Computed values

According to r²SCAN, tetragonal Al2CO in P-4m2 has a theoretical energy band gap of 1.42 eV. At the r²SCAN level, Sr3Ga2Si4 in C2/m shows an interband ε2 at 0.5 eV of 20, an interband ε2 at 0.75 eV of 10, an interband ε2 at 1 eV of 13, an interband ε2 at 1.25 eV of 17, an interband ε2 at 1.5 eV of 16 and an interband ε2 at 2 eV of 16. According to r²SCAN+rVV10, triclinic C12H24CuN10O8 in P-1 has an atomic volume of 8.8 Å3/atom. At the r²SCAN level, monoclinic YTiF7 in P2_1/c shows a minimum titanium–fluorine bond distance d_min of 1.86 Å and a minimum yttrium–fluorine bond distance d_min of 2.16 Å. According to r²SCAN, tetragonal Ni5InSi in P4/mmm has an In-site Vzz of -1.76 ×10²¹ V/m², an indium electric field gradient (EFG) asymmetry parameter of 0.00, a magnitude of e²qQ/h at the In site of 32.9 MHz, a position of the highest-frequency peak in the indium NQR spectrum of 5.48 MHz, a Si-site Vzz of 0.88 ×10²¹ V/m² and a silicon electric field gradient (EFG) asymmetry parameter of 0.00. At the r²SCAN+rVV10 level, Sr4BiAs2 in I-42d shows a density of states at the Fermi level of 0.81 per eV per atom. According to r²SCAN, orthorhombic Fe5Pt in Cmmm has an atomic volume of 12.6 Å3/atom. According to r²SCAN, Au3Ge2Sb2 in C2/m has a density of states at the Fermi level of 0.33 per eV per atom. According to r²SCAN+U, monoclinic Cs2RbCrO4 in C2 has an electron effective mass at 5° from the c axis of 5.0 mₑ, an electron effective mass along the b axis of 12 mₑ and an electron effective mass at 5° from the normal to the bc plane of 38 mₑ. At the r²SCAN shifted to the HSE06 gap level, triclinic Y6O5F8 in P1 shows a refractive index na at 589 nm of 1.72, a n (λ = 589 nm, E at 7° to c) of 1.75 and a principal refractive index at 589 nm approximately along b* of 1.76. At the r²SCAN shifted to the HSE06 gap+SOC level, CsPb(BF4)Cl2 in P-4m2 shows an ordinary-ray index of refraction at a wavelength of 589 nm of 1.86 and a refractive index along the c axis at 589 nm of 1.63. At the r²SCAN+rVV10 level, triclinic C12H13N3O2S in P-1 shows an energy above hull (E_hull) of 214 meV atom⁻¹, an energy of cohesion of 4.87 eV atom⁻¹ and a density of 1.50 g/cm³. At the r²SCAN level, trigonal Ti2Rh4Zn3 in P-3m1 shows an unscreened Drude ħω_p of 3.77 eV, a smallest principal Drude plasma energy ħω_p of 3.37 eV, a lowest-energy plasmon of 13.34 eV, a solar absorptance αs (opaque) of 44 %, a daylight transmittance of a 10 nm film of 18 % and an energy width ΔE of the hyperbolic window of 0.00 eV. According to r²SCAN+rVV10, CeYBr5 in P21/m has an enthalpy of formation of -2.10 eV atom⁻¹. At the r²SCAN+rVV10 level, monoclinic NbNi2TeSe2 in P2_1/m shows a n(Ni 3d) per atom summed over filled states of 8.9, an occupied Ni 3d band center relative to the Fermi level of -1.90 eV, a n(Nb 4d) per atom summed over filled states of 4.2, an occupied Nb 4d band center relative to the Fermi level of -3.07 eV, a n(Te 5s) per atom summed over filled states of 1.8 and an occupied Te 5s band center relative to the Fermi level of -11.62 eV. According to r²SCAN+rVV10, Sr2PtGa in R3m has an enthalpy of formation of -0.70 eV atom⁻¹. According to r²SCAN+rVV10 shifted to the HSE06 gap, tetragonal Tl2MgGeSe4 in I-42m has a theoretical absorption onset relative to the band gap of 1.05 eV, a threshold energy for direct absorption of 10 per micrometer of 2.60 eV, a 589 nm absorption coefficient due to k-conserving transitions of 1.2 per μm and an ideal solar cell efficiency for a 0.5 μm thick absorber with direct absorption only of 10.4 %. At the r²SCAN level, monoclinic Ag3Zn6Ga2 in C2/m shows a n(Ga 4p) per atom summed over filled states of 2.6 and an occupied Ga 4p band center relative to the Fermi level of -3.90 eV. At the HSE06 level, monoclinic Zn3PBr2F in Pm shows a theoretical energy band gap of 2.80 eV. According to r²SCAN, Ti4Ni2O in Fd-3m has a magnitude of e²qQ/h at the O site of 0.199 MHz and a position of the highest-frequency peak in the oxygen NQR spectrum of 0.060 MHz. According to r²SCAN, orthorhombic BaIn4Sn2 in Cmmm has a plasma frequency of 4.59 eV, a √⟨v_F²⟩ of 7.35 ×10⁵ m/s, a figure of merit ρ0λ of 18.7 ×10⁻¹⁶ Ω m², a lowest Drude plasma frequency of 3.97 eV, a largest intraband plasma frequency of 5.59 eV and a resistivity scaling figure of merit ρλ for the best axis of 13.7 ×10⁻¹⁶ Ω m². According to r²SCAN+rVV10 shifted to the HSE06 gap, Cs4Sb2O5 in Cm has a refractive index extrapolated to infinite wavelength of 1.83, a high-frequency relative permittivity of 3.35, a n at 589 nm of 1.89, a birefringence Δn at long wavelengths of 0.056, a birefringence at 589 nm of 0.068 and a constringence of 20. At the r²SCAN+U level, cubic SrCu3Mn4O12 in Im-3 shows a fractional change in magnetic moment per fractional change in volume of 1.02 and a bulk modulus of 213 GPa. At the r²SCAN level, cubic MgHfAgAu in F-43m shows an enthalpy of formation of -0.35 eV atom⁻¹. According to r²SCAN, orthorhombic SrAuGa4 in Cmcm has an energy width ΔE of the hyperbolic window of 0.00 eV and an average interband ε₂ between 800 and 2500 nm of 61. At the r²SCAN level, trigonal Ca2RuZn6 in P-3m1 shows an enthalpy of formation of -0.22 eV atom⁻¹. At the r²SCAN level, GdRhPt in Imma shows a spontaneous magnetization of 1.53 T and an electron spin polarisation at εF of 16 %. According to r²SCAN, Ti4C2AsS in P-6m2 has a n(Ti 3d) per atom summed over filled states of 2.8, an occupied Ti 3d band center relative to the Fermi level of -2.80 eV, a n(C 2p) per atom summed over filled states of 3.4, an occupied C 2p band center relative to the Fermi level of -3.41 eV, a n(As 4s) per atom summed over filled states of 1.6 and an occupied As 4s band center relative to the Fermi level of -11.15 eV. According to r²SCAN, Ti2V5W5 in P3m1 has an atomic volume of 15.0 Å3/atom. According to r²SCAN, tetragonal V2PdPt in P4/mmm has an absolute local spin moment on V including SOC of 1.22 Bohr magnetons. At the r²SCAN level, LiRaH3 in Pm-3m shows a minimum lithium–hydrogen bond distance d_min of 2.06 Å and a minimum radium–hydrogen bond distance d_min of 2.91 Å. According to r²SCAN shifted to the HSE06 gap, γ-Ag2WO4 in Fd-3m has a threshold energy for direct absorption of 10 per micrometer of 4.95 eV, a 589 nm absorption coefficient due to k-conserving transitions of 0.00 per μm and an ideal solar cell efficiency for a 0.5 μm thick absorber with direct absorption only of 0.0 %.